| Compound | Space group | Case | Functional | Substitution energy [eV] |
|---|---|---|---|---|
| Hf₂Ti₂NbN₅ | R3m | tantalum incorporated on the niobium sublattice, 1 of 4 replaced | DFT (PBEsol) | 0.1 |